Calculated properties

r²SCAN predicts that a Zn atom (bonded to 3 O and 1 H; to 4 O without the defect; 1.88 Å from the defect) at an O vacancy holding one H (charge +1; as H on metal; the missing O was bonded to 2 In and 2 Zn; nearest metals In at 2.0 Å, Zn at 2.2 Å, Zn at 2.2 Å, In at 2.6 Å and Zn at 3.2 Å) in amorphous InGaZnO4 (a-InGaZnO4) (remark: not checked against measurements; a learned potential made the glass; without the cell's charged background, about 0.2 eV higher per unit of positive charge; with the core hole its sign may differ) has an initial-state zinc 1s core-electron binding energy minus its mean value in the film without defects of 1.08 eV and a Zn 1s binding energy shift without final-state effects, relative to the same atom in the absence of the defect of 0.52 eV.